DFT (r2SCAN) predicts that amorphous Fe78B14Hf8 (remark: a learned potential made the glass; the density missed its lab check) has a modulus of elasticity in tension of 132.290 GPa, a mean coordination by solid-angle shells of 12.205 and a mean bond length by solid-angle shells of 2.549 Å.
r²SCAN+SOC predicts that conduction electrons in wadeite (K2ZrSi3O9) has a maximum power factor divided by relaxation time at room temperature of 9.5 ×10¹⁰ W/(m K² s).
r²SCAN+SOC predicts that CoNi4Pt3 in C2/m, monoclinic has a magnetocrystalline anisotropy constant of 2.60 MJ/m³, an E_MCA of 0.33 meV per magnetic atom, a μ₀H_a of 9.4 T, a magnetic hardness parameter √(K/(μ₀M_s²)) of 2.60 and a theoretical (BH)_max of 96 kJ/m³.
r²SCAN+rVV10 predicts that monolayer MoS2 on Bi(01-12) has an interlayer spacing at the contact of 3.292 Å and a vacuum-level shift ΔE_vac upon sheet adsorption of 0.444 eV.
DFT (r2SCAN) predicts that the 197Au Mössbauer spectrum of Pt2Cu5Au2 in C2/m has a QS(Au) of -0.52 mm/s, a principal component of the electric field gradient at the gold site of -4.75 ×10²¹ V/m² and an EFG asymmetry parameter η at the Au site of 0.36.
HSE06+SOC predicts that SrCaZnAsP in Cmc21, orthorhombic has a ratio of electrical conductivity to relaxation time at 600 K without doping of 5.2e-06 ×10¹⁸ per Ω m s.
r²SCAN with HSE06 band edges gives a Mn-on-Ge substitution in ordered Ge0.5Si0.5S2 in I-4, tetragonal (in the growth limit that most favours this defect) a defect formation energy of the +2 charge state for E_F at the valence band edge of 0.97 eV, a defect formation energy of the +1 charge state for E_F at the valence band edge of 0.79 eV and a defect formation energy of the 0 charge state for E_F at the valence band edge of 1.56 eV.
DFT (r2SCAN) gives Sc4Ir2In5 in P2/m a principal component of the electric field gradient at the iridium site of 23.3 ×10²¹ V/m², an EFG asymmetry parameter η at the Ir site of 0.12, a modulus of the iridium nuclear quadrupole coupling e²Qq/h of 460 MHz and a max. NQR freq. (Ir) of 231 MHz.
r²SCAN+rVV10 gives NbIr3(111) [Pm-3m] grown on Si2N2O(100) [Cmc21] (remark: this method failed a lab check: work of separation) a work of separation of 2.85 J/m2.
r²SCAN+SOC gives Cu3MnTe2S2 in Cmm2 a Te orbital moment for magnetization along the b axis of 0.036 μ_B, a S orbital moment for magnetization along the b axis of -0.009 μ_B, a local orbital moment on Mn for spin quantisation along the a axis of -0.011 μ_B, a local orbital moment on Te for spin quantisation along the a axis of 0.029 μ_B and a local orbital moment on S for spin quantisation along the a axis of -0.014 μ_B.
DFT (r2SCAN) gives the H interstitial paired with a Ta-on-Mo substitution in molybdenite (moly disulfide) in P63/mmc, hexagonal (remark: at or just beyond a band edge in HSE06) a (0/-1) thermodynamic transition level above the valence band edge of 1.11 eV.
r²SCAN+rVV10 predicts that Sr2ScGaSe5 in Cmc21, orthorhombic has a u_rms(Sr) along a at 298 K of 0.090 Å, an rms vibrational amplitude of Sr in the b direction at 298 K of 0.118 Å, a root mean square atomic displacement (Sr, ∥ c, 298 K) of 0.114 Å, a u_rms(Sc) along a at 298 K of 0.090 Å, an rms vibrational amplitude of Sc in the b direction at 298 K of 0.099 Å and a root mean square atomic displacement (Sc, ∥ c, 298 K) of 0.098 Å.
r²SCAN+SOC gives C8H10FeO4 in P-1, triclinic a magnetocrystalline anisotropy constant of 0.030 MJ/m³ and an E_MCA of 0.039 meV per magnetic atom.
r²SCAN+rVV10 gives BaAg2GeTe3Se in P1 an rms atomic displacement of silver per Cartesian direction at 0 K of 0.064 Å, an rms atomic displacement of barium per Cartesian direction at 0 K of 0.045 Å, an rms atomic displacement of germanium per Cartesian direction at 0 K of 0.044 Å, an rms atomic displacement of tellurium per Cartesian direction at 0 K of 0.044 Å and an rms atomic displacement of selenium per Cartesian direction at 0 K of 0.049 Å.
DFT (r2SCAN) gives Nd2Ir2O7 in Fd-3m a Nd 5d partial density of states at the Fermi level per eV per Nd atom of 0.023, an Ir 5d partial density of states at the Fermi level per eV per Ir atom of 0.67 and an O 2p partial density of states at the Fermi level per eV per O atom of 0.11.
hybrid DFT (HSE06) predicts that a F-on-N substitution in silicon-nitrogen-oxygen glass (40 at.% Si, 40 at.% N and 20 at.% O) (mean across sites) (remark: this method missed its lab check in oxides; a learned potential made the glass; often inside a band) has a vertical charge transition level above the VBM, charge +1 to +2 of -0.19 eV and an unrelaxed charge transition level, energy below E_CBM, +1 → +2 in the +1 geometry of 4.89 eV.